Calculated properties

Compound & System & Theory & Remark & H binding energy relative to interstitial H 4.3 Å into a-SiO2, positive if bound, EF at the CBM of a-Al2O3 [eV] \\
\hline
an O vacancy with added H near the interface of amorphous Al2O3 on amorphous SiO2 & 0.5 Å into the amorphous SiO2 from interface 1 & HSE06 & one site in one model; the defect moves or rebonds away from this site; includes a wider rearrangement of the stack; not checked against measurements & 0.64 \\